r²SCAN predicts that the Y-Rh-Zn compound Y2RhZn16 (R3m) has a Drude plasma frequency of 3.24 eV, a r.m.s. Fermi speed of 3.81 ×10⁵ m/s, a ρ0λ product of 20.0 ×10⁻¹⁶ Ω m², a plasma frequency along the direction where it is lowest of 2.98 eV, a largest principal plasma frequency of 3.71 eV and a product of resistivity and electron mean free path along the most favourable axis of 15.8 ×10⁻¹⁶ Ω m².
r²SCAN predicts that the Sc-Ag-Zn-Al compound Sc4AgZnAl2 (R-3m) has a Drude plasma frequency of 3.16 eV, a r.m.s. Fermi speed of 3.36 ×10⁵ m/s, a ρ0λ product of 17.9 ×10⁻¹⁶ Ω m², a plasma frequency along the direction where it is lowest of 3.15 eV, a largest principal plasma frequency of 3.17 eV and a product of resistivity and electron mean free path along the most favourable axis of 17.8 ×10⁻¹⁶ Ω m².
r²SCAN predicts that Hf3Zr3CoAl2 (P-62m) has a Drude plasma frequency of 3.62 eV, a r.m.s. Fermi speed of 2.91 ×10⁵ m/s, a ρ0λ product of 12.5 ×10⁻¹⁶ Ω m², a plasma frequency along the direction where it is lowest of 2.17 eV, a largest principal plasma frequency of 5.47 eV and a product of resistivity and electron mean free path along the most favourable axis of 6.45 ×10⁻¹⁶ Ω m².
r²SCAN predicts that the gadolinium cobalt carbide GdCoC (P42/mmc) has a Drude plasma frequency of 1.87 eV, a r.m.s. Fermi speed of 1.99 ×10⁵ m/s, a ρ0λ product of 32.1 ×10⁻¹⁶ Ω m², a plasma frequency along the direction where it is lowest of 1.80 eV, a largest principal plasma frequency of 2.01 eV and a product of resistivity and electron mean free path along the most favourable axis of 23.6 ×10⁻¹⁶ Ω m².
r²SCAN gives the calcium palladium germanide Ca2PdGe3 (P6/mmm) a Drude plasma frequency of 3.30 eV, a r.m.s. Fermi speed of 6.55 ×10⁵ m/s, a ρ0λ product of 31.1 ×10⁻¹⁶ Ω m², a plasma frequency along the direction where it is lowest of 2.89 eV, a largest principal plasma frequency of 4.01 eV and a product of resistivity and electron mean free path along the most favourable axis of 19.6 ×10⁻¹⁶ Ω m².
r²SCAN predicts that the nickel copper silicide NiCuSi (P63/mmc) has a Drude plasma frequency of 6.62 eV, a r.m.s. Fermi speed of 9.08 ×10⁵ m/s, a ρ0λ product of 10.3 ×10⁻¹⁶ Ω m², a plasma frequency along the direction where it is lowest of 5.54 eV, a largest principal plasma frequency of 7.10 eV and a product of resistivity and electron mean free path along the most favourable axis of 9.10 ×10⁻¹⁶ Ω m².
r²SCAN gives the Ni-Ru-Pt compound Ni4RuPt3 (C2/m) a Drude plasma frequency of 5.12 eV, a r.m.s. Fermi speed of 3.24 ×10⁵ m/s, a ρ0λ product of 8.23 ×10⁻¹⁶ Ω m², a plasma frequency along the direction where it is lowest of 4.88 eV, a largest principal plasma frequency of 5.29 eV and a product of resistivity and electron mean free path along the most favourable axis of 7.69 ×10⁻¹⁶ Ω m².
r²SCAN predicts that the nickel gallium antimonide NiGaSb (F-43m) has a Drude plasma frequency of 5.96 eV, a r.m.s. Fermi speed of 8.45 ×10⁵ m/s and a ρ0λ product of 12.2 ×10⁻¹⁶ Ω m².
r²SCAN predicts that PtPd6CaSr2B2 (R-3m) has a Drude plasma frequency of 2.57 eV, a r.m.s. Fermi speed of 4.76 ×10⁵ m/s, a ρ0λ product of 38.8 ×10⁻¹⁶ Ω m², a plasma frequency along the direction where it is lowest of 2.00 eV, a largest principal plasma frequency of 3.43 eV and a product of resistivity and electron mean free path along the most favourable axis of 23.8 ×10⁻¹⁶ Ω m².
r²SCAN gives ordered Hf0.5Ti0.5Ge2 (Amm2) a Drude plasma frequency of 3.02 eV, a r.m.s. Fermi speed of 4.72 ×10⁵ m/s, a ρ0λ product of 27.5 ×10⁻¹⁶ Ω m², a plasma frequency along the direction where it is lowest of 1.92 eV, a largest principal plasma frequency of 3.52 eV and a product of resistivity and electron mean free path along the most favourable axis of 20.1 ×10⁻¹⁶ Ω m².
r²SCAN gives the Mn-Au-Ga compound MnAu6Ga2 (C2/c) a Drude plasma frequency of 5.12 eV, a r.m.s. Fermi speed of 7.64 ×10⁵ m/s, a ρ0λ product of 15.5 ×10⁻¹⁶ Ω m², a plasma frequency along the direction where it is lowest of 4.29 eV, a largest principal plasma frequency of 5.88 eV and a product of resistivity and electron mean free path along the most favourable axis of 12.0 ×10⁻¹⁶ Ω m².
r²SCAN gives ordered SrGa1.5Al2.5 (Ibam) a Drude plasma frequency of 3.62 eV, a r.m.s. Fermi speed of 7.01 ×10⁵ m/s, a ρ0λ product of 28.0 ×10⁻¹⁶ Ω m², a plasma frequency along the direction where it is lowest of 2.22 eV, a largest principal plasma frequency of 4.32 eV and a product of resistivity and electron mean free path along the most favourable axis of 20.5 ×10⁻¹⁶ Ω m².